Simulation summary

[r²SCAN+rVV10] BaSn2S5 [Pccn]: F_vib(50 K) = 34 meV atom⁻¹, F_vib(100 K) = 30 meV atom⁻¹, F_vib(200 K) = 11 meV atom⁻¹, F_vib(298 K) = -18 meV atom⁻¹, F_vib(600 K) = -150 meV atom⁻¹, F_vib(1000 K) = -383 meV atom⁻¹
[r²SCAN+rVV10] alpha-GaGeTe: F_vib(50 K) = 28 meV atom⁻¹, F_vib(100 K) = 22 meV atom⁻¹, F_vib(200 K) = -1 meV atom⁻¹, F_vib(298 K) = -35 meV atom⁻¹, F_vib(600 K) = -181 meV atom⁻¹, F_vib(1000 K) = -436 meV atom⁻¹
[r²SCAN] CaH2O12P4 [P2_1/c, monoclinic]: F_vib(50 K) = 119 meV atom⁻¹, F_vib(100 K) = 117 meV atom⁻¹, F_vib(200 K) = 110 meV atom⁻¹, F_vib(298 K) = 97 meV atom⁻¹, F_vib(600 K) = 29 meV atom⁻¹, F_vib(1000 K) = -108 meV atom⁻¹
[r²SCAN+rVV10] ClH2HgN [Pmma, orthorhombic]: F_vib(50 K) = 158 meV atom⁻¹, F_vib(100 K) = 154 meV atom⁻¹, F_vib(200 K) = 139 meV atom⁻¹, F_vib(298 K) = 118 meV atom⁻¹, F_vib(600 K) = 26 meV atom⁻¹, F_vib(1000 K) = -141 meV atom⁻¹
[r²SCAN] O10Sn3Ti2 [Cmm2, orthorhombic]: F_vib(50 K) = 71 meV atom⁻¹, F_vib(100 K) = 70 meV atom⁻¹, F_vib(200 K) = 63 meV atom⁻¹, F_vib(298 K) = 48 meV atom⁻¹, F_vib(600 K) = -30 meV atom⁻¹, F_vib(1000 K) = -190 meV atom⁻¹
[r²SCAN+rVV10] Ga4Sb2SeSn [I-42m, tetragonal]: F_vib(50 K) = 26 meV atom⁻¹, F_vib(100 K) = 21 meV atom⁻¹, F_vib(200 K) = -3 meV atom⁻¹, F_vib(298 K) = -37 meV atom⁻¹, F_vib(600 K) = -186 meV atom⁻¹, F_vib(1000 K) = -443 meV atom⁻¹
[r²SCAN] YBCO (Ba2YCu3O7): F_vib(50 K) = 50 meV atom⁻¹, F_vib(100 K) = 48 meV atom⁻¹, F_vib(200 K) = 35 meV atom⁻¹, F_vib(298 K) = 14 meV atom⁻¹, F_vib(600 K) = -90 meV atom⁻¹, F_vib(1000 K) = -286 meV atom⁻¹
[r²SCAN] Ta4Fe2N [Fd-3m]: F_vib(50 K) = 42 meV atom⁻¹, F_vib(100 K) = 39 meV atom⁻¹, F_vib(200 K) = 24 meV atom⁻¹, F_vib(298 K) = -1 meV atom⁻¹, F_vib(600 K) = -118 meV atom⁻¹, F_vib(1000 K) = -332 meV atom⁻¹
[r²SCAN] CNTi2 [P4/mmm, tetragonal]: F_vib(50 K) = 79 meV atom⁻¹, F_vib(100 K) = 78 meV atom⁻¹, F_vib(200 K) = 74 meV atom⁻¹, F_vib(298 K) = 63 meV atom⁻¹, F_vib(600 K) = -4 meV atom⁻¹, F_vib(1000 K) = -147 meV atom⁻¹
[r²SCAN] Ni3Ti-type Pd3Zr: F_vib(50 K) = 27 meV atom⁻¹, F_vib(100 K) = 23 meV atom⁻¹, F_vib(200 K) = 3 meV atom⁻¹, F_vib(298 K) = -29 meV atom⁻¹, F_vib(600 K) = -168 meV atom⁻¹, F_vib(1000 K) = -414 meV atom⁻¹
[r²SCAN] B6Ba7O18Zr [R-3, rhombohedral]: F_vib(50 K) = 82 meV atom⁻¹, F_vib(100 K) = 79 meV atom⁻¹, F_vib(200 K) = 67 meV atom⁻¹, F_vib(298 K) = 47 meV atom⁻¹, F_vib(600 K) = -46 meV atom⁻¹, F_vib(1000 K) = -221 meV atom⁻¹
[r²SCAN+rVV10] MnTe2Zn [P-4m2, tetragonal]: F_vib(50 K) = 22 meV atom⁻¹, F_vib(100 K) = 15 meV atom⁻¹, F_vib(200 K) = -11 meV atom⁻¹, F_vib(298 K) = -49 meV atom⁻¹, F_vib(600 K) = -210 meV atom⁻¹, F_vib(1000 K) = -483 meV atom⁻¹
[r²SCAN] LaSn2 [Cmmm]: F_vib(50 K) = 16 meV atom⁻¹, F_vib(100 K) = 8 meV atom⁻¹, F_vib(200 K) = -22 meV atom⁻¹, F_vib(298 K) = -65 meV atom⁻¹, F_vib(600 K) = -241 meV atom⁻¹, F_vib(1000 K) = -534 meV atom⁻¹
[r²SCAN+U] Ba3CrO9Zr2 [C2/m, monoclinic]: F_vib(50 K) = 55 meV atom⁻¹, F_vib(100 K) = 53 meV atom⁻¹, F_vib(200 K) = 42 meV atom⁻¹, F_vib(298 K) = 23 meV atom⁻¹, F_vib(600 K) = -76 meV atom⁻¹, F_vib(1000 K) = -263 meV atom⁻¹
[r²SCAN] B10H10Li2 [P6_422, hexagonal]: F_vib(50 K) = 180 meV atom⁻¹, F_vib(100 K) = 179 meV atom⁻¹, F_vib(200 K) = 176 meV atom⁻¹, F_vib(298 K) = 169 meV atom⁻¹, F_vib(600 K) = 130 meV atom⁻¹, F_vib(1000 K) = 37 meV atom⁻¹
[r²SCAN] AgCsN2O6 [C2/m, monoclinic]: F_vib(50 K) = 87 meV atom⁻¹, F_vib(100 K) = 82 meV atom⁻¹, F_vib(200 K) = 64 meV atom⁻¹, F_vib(298 K) = 38 meV atom⁻¹, F_vib(600 K) = -73 meV atom⁻¹, F_vib(1000 K) = -270 meV atom⁻¹
[r²SCAN] Ca3Ge5O14Zn [P321, trigonal]: F_vib(50 K) = 70 meV atom⁻¹, F_vib(100 K) = 68 meV atom⁻¹, F_vib(200 K) = 59 meV atom⁻¹, F_vib(298 K) = 42 meV atom⁻¹, F_vib(600 K) = -46 meV atom⁻¹, F_vib(1000 K) = -216 meV atom⁻¹
[r²SCAN+rVV10] AgAsK2 [Cmcm, orthorhombic]: F_vib(50 K) = 19 meV atom⁻¹, F_vib(100 K) = 12 meV atom⁻¹, F_vib(200 K) = -16 meV atom⁻¹, F_vib(298 K) = -56 meV atom⁻¹, F_vib(600 K) = -223 meV atom⁻¹, F_vib(1000 K) = -504 meV atom⁻¹
[r²SCAN] FORu [P4_2/m, tetragonal]: F_vib(50 K) = 67 meV atom⁻¹, F_vib(100 K) = 65 meV atom⁻¹, F_vib(200 K) = 57 meV atom⁻¹, F_vib(298 K) = 42 meV atom⁻¹, F_vib(600 K) = -42 meV atom⁻¹, F_vib(1000 K) = -208 meV atom⁻¹
[r²SCAN+rVV10] I3IrTe6 [R-3c, rhombohedral]: F_vib(50 K) = 17 meV atom⁻¹, F_vib(100 K) = 9 meV atom⁻¹, F_vib(200 K) = -22 meV atom⁻¹, F_vib(298 K) = -64 meV atom⁻¹, F_vib(600 K) = -239 meV atom⁻¹, F_vib(1000 K) = -532 meV atom⁻¹
[r²SCAN] Cl18K2Nb6Sr [R-3, rhombohedral]: F_vib(50 K) = 34 meV atom⁻¹, F_vib(100 K) = 30 meV atom⁻¹, F_vib(200 K) = 11 meV atom⁻¹, F_vib(298 K) = -18 meV atom⁻¹, F_vib(600 K) = -150 meV atom⁻¹, F_vib(1000 K) = -383 meV atom⁻¹
[r²SCAN] CaAl2O4 [P63]: F_vib(50 K) = 82 meV atom⁻¹, F_vib(100 K) = 81 meV atom⁻¹, F_vib(200 K) = 73 meV atom⁻¹, F_vib(298 K) = 60 meV atom⁻¹, F_vib(600 K) = -15 meV atom⁻¹, F_vib(1000 K) = -166 meV atom⁻¹
[r²SCAN+rVV10] AsIrS4 [C2/m, monoclinic]: F_vib(50 K) = 47 meV atom⁻¹, F_vib(100 K) = 45 meV atom⁻¹, F_vib(200 K) = 33 meV atom⁻¹, F_vib(298 K) = 13 meV atom⁻¹, F_vib(600 K) = -91 meV atom⁻¹, F_vib(1000 K) = -287 meV atom⁻¹
[r²SCAN] KO8PrS2 [P-1, triclinic]: F_vib(50 K) = 88 meV atom⁻¹, F_vib(100 K) = 86 meV atom⁻¹, F_vib(200 K) = 76 meV atom⁻¹, F_vib(298 K) = 59 meV atom⁻¹, F_vib(600 K) = -24 meV atom⁻¹, F_vib(1000 K) = -186 meV atom⁻¹
[r²SCAN+U] Co2(OH)3Cl [C2/m]: F_vib(50 K) = 142 meV atom⁻¹, F_vib(100 K) = 140 meV atom⁻¹, F_vib(200 K) = 132 meV atom⁻¹, F_vib(298 K) = 117 meV atom⁻¹, F_vib(600 K) = 42 meV atom⁻¹, F_vib(1000 K) = -106 meV atom⁻¹
[r²SCAN+rVV10] AgPRb2S4 [P-1, triclinic]: F_vib(50 K) = 35 meV atom⁻¹, F_vib(100 K) = 29 meV atom⁻¹, F_vib(200 K) = 5 meV atom⁻¹, F_vib(298 K) = -28 meV atom⁻¹, F_vib(600 K) = -172 meV atom⁻¹, F_vib(1000 K) = -421 meV atom⁻¹
[r²SCAN+U] Co2Mn3O8 [Pmn2_1, orthorhombic]: F_vib(50 K) = 76 meV atom⁻¹, F_vib(100 K) = 76 meV atom⁻¹, F_vib(200 K) = 70 meV atom⁻¹, F_vib(298 K) = 57 meV atom⁻¹, F_vib(600 K) = -14 meV atom⁻¹, F_vib(1000 K) = -164 meV atom⁻¹
[r²SCAN+rVV10] CuO5Se2 [C2/c, monoclinic]: F_vib(50 K) = 66 meV atom⁻¹, F_vib(100 K) = 64 meV atom⁻¹, F_vib(200 K) = 52 meV atom⁻¹, F_vib(298 K) = 33 meV atom⁻¹, F_vib(600 K) = -61 meV atom⁻¹, F_vib(1000 K) = -241 meV atom⁻¹
[r²SCAN] BiGd3O3 [C2/m, monoclinic]: F_vib(50 K) = 40 meV atom⁻¹, F_vib(100 K) = 36 meV atom⁻¹, F_vib(200 K) = 17 meV atom⁻¹, F_vib(298 K) = -11 meV atom⁻¹, F_vib(600 K) = -138 meV atom⁻¹, F_vib(1000 K) = -365 meV atom⁻¹
[r²SCAN] Rb2RhF6 [P-3m1]: F_vib(50 K) = 42 meV atom⁻¹, F_vib(100 K) = 38 meV atom⁻¹, F_vib(200 K) = 20 meV atom⁻¹, F_vib(298 K) = -8 meV atom⁻¹, F_vib(600 K) = -134 meV atom⁻¹, F_vib(1000 K) = -359 meV atom⁻¹
[r²SCAN] As2LaP3 [P2_1/m, monoclinic]: F_vib(50 K) = 39 meV atom⁻¹, F_vib(100 K) = 35 meV atom⁻¹, F_vib(200 K) = 17 meV atom⁻¹, F_vib(298 K) = -11 meV atom⁻¹, F_vib(600 K) = -137 meV atom⁻¹, F_vib(1000 K) = -363 meV atom⁻¹
[r²SCAN] C2CoLa [Cc, monoclinic]: F_vib(50 K) = 72 meV atom⁻¹, F_vib(100 K) = 70 meV atom⁻¹, F_vib(200 K) = 59 meV atom⁻¹, F_vib(298 K) = 41 meV atom⁻¹, F_vib(600 K) = -49 meV atom⁻¹, F_vib(1000 K) = -223 meV atom⁻¹